Calculated properties

HSE06 predicts that Hg on Ga's site in wurtzite GaN (P63mc) (charge +1, spin 1, about Cs symmetry, nucleus: N with 3 Ga at 1.91 to 1.95 Å and 1 Hg at 2.12 Å, 3.57 Å from the atom with the most spin, mean of 2 alike) has a principal ¹⁴N hyperfine value (smallest in size) of -0.66 MHz, a principal ¹⁴N hyperfine value (middle in size) of -2.68 MHz, a principal ¹⁴N hyperfine value (largest in size) of 8.95 MHz and a core-polarization part of the isotropic ¹⁴N hyperfine coupling of -4.38 MHz.
HSE06 predicts that C on N's site next to a vacancy of B in BN (F-43m) (charge 0, spin 1, about C3v symmetry, nucleus: N with 4 B at 1.56 to 1.58 Å, 2.47 Å from the atom with the most spin, mean of 3 alike) has a principal ¹⁴N hyperfine value (smallest in size) of 1.77 MHz, a principal ¹⁴N hyperfine value (middle in size) of 1.80 MHz, a principal ¹⁴N hyperfine value (largest in size) of 5.10 MHz and a core-polarization part of the isotropic ¹⁴N hyperfine coupling of -0.99 MHz.
HSE06 predicts that Li on Al's site next to Sc on Al's site in wurtzite AlN (P63mc) (charge -1, spin 1/2, about Cs symmetry, nucleus: N with 2 Al at 1.85 Å, 1 Sc at 2.05 Å and 1 Li at 2.29 Å, with the most spin) has a principal ¹⁴N hyperfine value (smallest in size) of -12.4 MHz, a principal ¹⁴N hyperfine value (middle in size) of -12.7 MHz, a principal ¹⁴N hyperfine value (largest in size) of 86.9 MHz and a core-polarization part of the isotropic ¹⁴N hyperfine coupling of -32.8 MHz.
HSE06 predicts that a N–Y defect pair (N_O–Y_Ge) in alpha-quartz germanium dioxide (charge +1, spin 1/2, about C1 symmetry, nucleus: N with 1 O at 1.33 Å, 1 Ge at 1.89 Å and 1 Y at 2.37 Å, part of the defect and with the most spin) (remark: a lower, rearranged state exists) has a principal ¹⁴N hyperfine value (smallest in size) of -5.57 MHz, a principal ¹⁴N hyperfine value (middle in size) of -8.31 MHz, a principal ¹⁴N hyperfine value (largest in size) of 99.8 MHz and a core-polarization part of the isotropic ¹⁴N hyperfine coupling of -35.4 MHz.
HSE06 predicts that a P–P defect pair (P_Si–P_Si) in sinoite (disilicon dinitride oxide) (charge +1, spin 1/2, about C1 symmetry, nucleus: N with 1 P at 1.67 Å and 2 Si at 1.75 to 1.76 Å, 1.67 Å from the atom with the most spin) (remark: this charge is never the stable one) has a principal ¹⁴N hyperfine value (smallest in size) of 21.5 MHz, a principal ¹⁴N hyperfine value (middle in size) of 21.9 MHz, a principal ¹⁴N hyperfine value (largest in size) of 35.1 MHz and a core-polarization part of the isotropic ¹⁴N hyperfine coupling of -3.85 MHz.
HSE06 gives a Ge–Ge defect pair (Ge_Si–Ge_Si) in β-silicon nitride (charge -1, spin 1/2, about C1 symmetry, nucleus: N with 2 Si at 1.66 to 1.69 Å and 1 Ge at 1.93 Å, 1.93 Å from the atom with the most spin) (remark: this charge is never the stable one) a principal ¹⁴N hyperfine value (smallest in size) of 82.3 MHz, a principal ¹⁴N hyperfine value (middle in size) of 82.5 MHz, a principal ¹⁴N hyperfine value (largest in size) of 104 MHz and a core-polarization part of the isotropic ¹⁴N hyperfine coupling of -5.82 MHz.